Computed values

Within rev-vdW-DF2, the band of the Si-O stretch of O bonded to Hf and Si (mixed with the antisymmetric Hf-O stretch of O bonded to Hf and Si; the 3rd highest in wavenumber of 3 such; one mode per cell) at the reacting site after the step O-H* + (O)2HfCl2* → (O)3HfCl* + HCl (earlier: HfCl4 binds at O-H and loses Cl as HCl, then the grafted group loses Cl as HCl to another O-H) on amorphous SiO2 surface model (OH coverage = 4.1 nm⁻²) (lateral cell size 1.5 nm²) (remark: not checked against measurements; one small patch, and a learned potential made the glass; the product may have lower forms) is found to have an IR intensity per cell with the field normal to the surface of 16 km/mol.

The band of the bend of OH bonded to two Al (the 2nd highest in wavenumber of 3 such; 2 modes per cell) at the reacting site before the step O-H* + O-HfCl3* → (O)2HfCl2* + HCl (earlier: HfCl4 binds at O-H and loses Cl as HCl) on hydroxylated α-Al2O3(0001) surface with 15.3 bridging OH groups per nm² (lateral cell size 1.4 nm²) was studied in rev-vdW-DF2 (remark: not checked against measurements), where its IR intensity per cell with the field normal to the surface equals 56 km/mol.

The band of the rock of CH3 bonded to Si (mixed with the wag of SiH2 bonded to C and Ge; the higher in wavenumber of 2 such; 2 modes per cell) at the reacting site after the step SiH3CH3(g) → SiH2CH3* + H* (at the two atoms of one dimer (bare Ge and bare Ge)) on otherwise H-terminated Si(001)-2×1 (lateral cell size 2.4 nm²) was studied in r2SCAN+rVV10 (remark: not checked against measurements; this method's intensities are noisy on Si and Ge, and weak ones by twofold or more; the product may have lower forms), where its IR intensity per cell with the field normal to the surface equals 100 km/mol.

Within r2SCAN+rVV10, the band of the symmetric N-C stretch of CH3 bonded to N (mixed with the rock of CH3 bonded to N; one mode per cell) at the reacting site after the step N-H* + SiMe2(NMe2)2 → N-SiMe2(NMe2)* + HNMe2 on β-Si3N4(0001) with 6.0 NH2 and 6.0 NH per nm² (1.5 nm² cell) (remark: not checked against measurements; the product may have lower forms) is found to have an IR intensity per cell with the field normal to the surface of 13 km/mol.

Within r2SCAN+rVV10, the band of the Ga-H stretch of GaH bonded to three N (one mode per cell) at the reacting site after the step H2(g) → H* + H* (at an adatom and the nearest rest atom (bare Ga and bare Ga)) on clean GaN(0001)-2×2 with Ga adatoms (lateral cell size 1.0 nm²) (remark: not checked against measurements; the product may have lower forms) is found to have an IR intensity per cell with the field normal to the surface of 15 km/mol.

The band of the Si-H stretch of SiH bonded to two Cl and Ge (one mode per cell) at the reacting site after the step SiH2Cl2(g) → SiHCl2* + H* (at two bonded surface atoms (bare Ge and bare Ge)) on otherwise H-covered Ge(110) (1.4 nm² cell) was studied in r2SCAN+rVV10 (remark: not checked against measurements; this method's intensities are noisy on Si and Ge, and weak ones by twofold or more; the product may have lower forms), where its IR intensity per cell with the field normal to the surface equals 0.0 km/mol.

Within rev-vdW-DF2, the band of the bend of OH bonded to two Hf (the higher in wavenumber of 2 such; one mode per cell) at the reacting site after the step O-H* + SiMe2(NMe2)2 → O-SiMe2(NMe2)* + HNMe2 on hydroxylated monoclinic HfO2(-111), with 2.3 terminal OH and 2.3 bridging OH per nm² (1.3 nm² cell) (remark: not checked against measurements; the product may have lower forms) is found to have an IR intensity per cell with the field normal to the surface of 0.7 km/mol.

The band of the antisymmetric Ge-H stretch of GeH3 bonded to Si (one mode per cell) at the reacting site after the step GeH4(g) → GeH3* + H* (at the two atoms of one dimer (bare Si and bare Si)) on clean Si0.5Ge0.5(001)-2×1 (2.5 nm² cell) was studied in DFT-PBEsol (remark: not checked against measurements; the product may have lower forms; rough, from few k-points), where its infrared intensity per cell, sum of the two in-plane polarizations equals 170 km/mol.